Simulation summary

Sr3PtN2S2 in Pm
functional: DFT-r2SCAN
formation energy: -1.43 eV per atom

SrNbVO6 in Pnc2
functional: DFT-r2SCAN
formation energy: -2.98 eV per atom

CaAl2HfO6 in P4/mmm
functional: DFT-r2SCAN
formation energy: -3.20 eV per atom

Co4SbTe3 in P63/mmc, NSP calculation
functional: DFT-r2SCAN
formation energy: 0.06 eV per atom

Fe6H in P4/nmm
functional: DFT-r2SCAN
formation energy: 0.02 eV per atom

HfFeCu2 in Pmmn
functional: DFT-r2SCAN
formation energy: -0.01 eV per atom

La3Au5Si2 in P-6m2
functional: DFT-r2SCAN
formation energy: -0.83 eV per atom

Nb2SiO in P4/mmm
functional: DFT-r2SCAN
formation energy: -1.19 eV per atom